Computed values

According to DD-PBE0 on HSE06 geometries, the H_i–N_i complex in wurtzite GaN (charge +1, spin 1/2, about C1 symmetry, nucleus: Ga with 4 N at 1.95 to 1.97 Å, 2.91 Å from the atom with the most spin) has a quadrupole coupling eQVzz/h of ⁶⁹Ga of -3.99 MHz and a net spin on the atom (in its Voronoi cell) of 0.002 electrons.